{"formula": "ScNi4Ga", "sg": "Cmmm", "xc": "DFT-r2SCAN", "density of states within about 0.2 eV of the Fermi level [states/eV per atom]": 0.585, "Drude plasma energy (mean over directions) [eV]": 3.899, "resistivity times mean free path, ρλ (mean over directions) [10⁻¹⁶ Ω m²]": 13.34}
{"formula": "Hf₂WAl₃", "sg": "R3̄m, rhombohedral", "xc": "optB86b-vdW", "density of states within about 0.2 eV of the Fermi level [states/eV per atom]": 0.655}
{"formula": "RbAuS", "sg": "P6̄m2, hexagonal", "case": "on the lattice of RbAgS", "xc": "MS2", "density of states within about 0.2 eV of the Fermi level [states/eV per atom]": 0.067}
{"formula": "eta-AuSn₄", "sg": "Ccce, orthorhombic", "xc": "rMS-RPBEl", "density of states within about 0.2 eV of the Fermi level [states/eV per atom]": 0.431}
{"formula": "BaPdSnSi₂", "sg": "I4mm, tetragonal", "case": "on the lattice of BaPdGeSi2", "xc": "DFT-PBEsol", "density of states within about 0.2 eV of the Fermi level [states/eV per atom]": 0.321, "Drude plasma energy (mean over directions) [eV]": 5.019, "Drude plasma energy (in the basal plane) [eV]": 5.517, "Drude plasma energy (along c) [eV]": 3.832, "resistivity times mean free path, ρλ (mean over directions) [10⁻¹⁶ Ω m²]": 15.64, "resistivity times mean free path, ρλ (in the basal plane) [10⁻¹⁶ Ω m²]": 13.16}
{"formula": "Ti₄MoCu₃", "sg": "P4/mmm, tetragonal", "case": "on the lattice of Ti4MoRu3", "xc": "DFT-r2SCAN", "density of states within about 0.2 eV of the Fermi level [states/eV per atom]": 0.795, "spin polarisation near the Fermi level [%]": 3.12, "largest spin moment on one atom [μB]": 0.747}
{"formula": "ScTi2N3", "sg": "P-3m1", "xc": "DFT-PBEsol", "density of states within about 0.2 eV of the Fermi level [states/eV per atom]": 0.321, "shear modulus (Hill average) [GPa]": 190.6, "Young's modulus (Hill average) [GPa]": 462.9, "elastic constant C12 [GPa]": 133.4, "elastic constant C13 [GPa]": 158.5, "elastic constant C33 [GPa]": 503.6}
{"formula": "L12 TiPd₃", "sg": "Pm3̄m, cubic", "case": "+2% biaxial strain in the (001) plane", "xc": "r2SCAN-L", "density of states within about 0.2 eV of the Fermi level [states/eV per atom]": 0.644, "mean Fermi velocity [10⁵ m/s]": 1.980, "energy relative to the unstrained cell [meV/atom]": 8.359, "mean in-plane stress, positive in tension [GPa]": 4.319}
{"formula": "Ru₇Co", "sg": "Fm3̄m, cubic", "xc": "HISS", "density of states within about 0.2 eV of the Fermi level [states/eV per atom]": 0.745}
{"formula": "Al₅N₂As₃", "sg": "R3m, rhombohedral", "case": "on the lattice of Al5N2P3", "xc": "DFT-PBEsol", "density of states within about 0.2 eV of the Fermi level [states/eV per atom]": 0.125}
{"formula": "MgLa2Al", "sg": "Fm-3m", "xc": "DFT-HSE06", "density of states within about 0.2 eV of the Fermi level [states/eV per atom]": 0.572, "mean Fermi velocity [10⁵ m/s]": 3.280}
{"formula": "CuGaAl", "sg": "I4mm, tetragonal", "xc": "DFT-HSE06", "density of states within about 0.2 eV of the Fermi level [states/eV per atom]": 0.293, "mean Fermi velocity [10⁵ m/s]": 12.98}
{"formula": "BaCuTe2", "sg": "I-4m2", "xc": "DFT-PBEsol", "density of states within about 0.2 eV of the Fermi level [states/eV per atom]": 0.550, "mean Fermi velocity [10⁵ m/s]": 3.907, "shear modulus (Hill average) [GPa]": 21.96, "Young's modulus (Hill average) [GPa]": 57.28, "elastic constant C11 [GPa]": 85.05, "elastic constant C12 [GPa]": 29.96}
{"formula": "Cd₄SnS₅", "sg": "I4/mmm, tetragonal", "xc": "r2SCAN+SOC", "density of states within about 0.2 eV of the Fermi level [states/eV per atom]": 0.084}
{"formula": "KLiAl2Si2", "sg": "P4mm", "xc": "DFT-HSE06", "density of states within about 0.2 eV of the Fermi level [states/eV per atom]": 0.102}
{"formula": "beta-tungsten diphosphide", "case": "+2% biaxial strain in the (001) plane", "xc": "r2SCAN+SOC", "density of states within about 0.2 eV of the Fermi level [states/eV per atom]": 0.192, "energy relative to the unstrained cell [meV/atom]": 14.86, "mean in-plane stress, positive in tension [GPa]": 7.771}
{"formula": "SnVS₃Se", "sg": "P3m1, trigonal", "case": "on the lattice of SnTaS3Se", "xc": "DFT (LDA)", "density of states within about 0.2 eV of the Fermi level [states/eV per atom]": 0.453, "spin polarisation near the Fermi level [%]": 69.24, "largest spin moment on one atom [μB]": 1.062}
{"formula": "MgScPtAu", "sg": "F4̄3m, cubic", "xc": "DFT (LDA)", "density of states within about 0.2 eV of the Fermi level [states/eV per atom]": 0.470, "mean Fermi velocity [10⁵ m/s]": 8.121}
{"formula": "Sc₂MnOs₂Sn", "sg": "P3̄m1, trigonal", "xc": "r2SCAN+rVV10", "density of states within about 0.2 eV of the Fermi level [states/eV per atom]": 0.262, "spin polarisation near the Fermi level [%]": 13.12, "largest spin moment on one atom [μB]": 3.795}
{"formula": "Zr₂InC", "sg": "R3̄m, rhombohedral", "xc": "DFT (LDA)", "density of states within about 0.2 eV of the Fermi level [states/eV per atom]": 0.301, "mean Fermi velocity [10⁵ m/s]": 5.202}
{"formula": "GeSiC", "sg": "P3m1", "case": "-3% uniaxial strain along [0001]", "xc": "DFT-r2SCAN", "density of states within about 0.2 eV of the Fermi level [states/eV per atom]": 0.164, "uniaxial stress, positive in tension [GPa]": -7.807}
{"formula": "SiSTe", "sg": "R3̄m, rhombohedral", "xc": "rVV10", "density of states within about 0.2 eV of the Fermi level [states/eV per atom]": 0.405}
{"formula": "BaMg₃La₂", "sg": "P4/mmm, tetragonal", "case": "-4.5% uniaxial strain along [110]", "xc": "DFT-HSE06", "density of states within about 0.2 eV of the Fermi level [states/eV per atom]": 0.794, "energy relative to the unstrained cell [meV/atom]": 9.945, "uniaxial stress, positive in tension [GPa]": -1.865}
{"formula": "WPt8", "sg": "I4/mmm", "xc": "BEEF-vdW", "density of states within about 0.2 eV of the Fermi level [states/eV per atom]": 0.959}
{"formula": "Ba₄SnP", "sg": "P4/mmm, tetragonal", "case": "on the lattice of Sr4SnP", "xc": "DFT-r2SCAN", "density of states within about 0.2 eV of the Fermi level [states/eV per atom]": 0.634, "Drude plasma energy (mean over directions) [eV]": 2.140, "Drude plasma energy (in the basal plane) [eV]": 2.087, "Drude plasma energy (along c) [eV]": 2.244, "resistivity times mean free path, ρλ (mean over directions) [10⁻¹⁶ Ω m²]": 34.72, "resistivity times mean free path, ρλ (in the basal plane) [10⁻¹⁶ Ω m²]": 35.61}
{"formula": "MnFeAl₂", "sg": "P4/mmm, tetragonal", "case": "+2% biaxial strain in the (100) plane", "xc": "DFT-HSE06", "density of states within about 0.2 eV of the Fermi level [states/eV per atom]": 0.319, "spin polarisation near the Fermi level [%]": -36.28, "largest spin moment on one atom [μB]": 3.649, "energy relative to the unstrained cell [meV/atom]": -21.39, "mean in-plane stress, positive in tension [GPa]": -1.940}
{"formula": "Sn₃S₄Te₂", "sg": "P3̄m1, trigonal", "xc": "N12", "density of states within about 0.2 eV of the Fermi level [states/eV per atom]": 0.398}
{"formula": "PtAuAl2", "sg": "Fm-3m", "case": "on the lattice of PtPdAl2", "xc": "DFT-PBEsol", "density of states within about 0.2 eV of the Fermi level [states/eV per atom]": 0.236, "mean Fermi velocity [10⁵ m/s]": 11.58}
{"formula": "cubic BaOsO₃", "case": "at 16 GPa", "xc": "DFT-HSE06", "density of states within about 0.2 eV of the Fermi level [states/eV per atom]": 0.613}
{"formula": "VGaRu₂", "sg": "P4/mmm, tetragonal", "xc": "DFT-HSE06", "density of states within about 0.2 eV of the Fermi level [states/eV per atom]": 0.186, "mean Fermi velocity [10⁵ m/s]": 4.461}
{"formula": "SrMgScPt₂", "sg": "I4̄m2, tetragonal", "case": "on the lattice of SrMgTiPt2", "xc": "BLYP", "density of states within about 0.2 eV of the Fermi level [states/eV per atom]": 0.466}
{"formula": "Cd₃Pt₄Al", "sg": "I4/mmm, tetragonal", "xc": "BEEF-vdW", "density of states within about 0.2 eV of the Fermi level [states/eV per atom]": 0.265}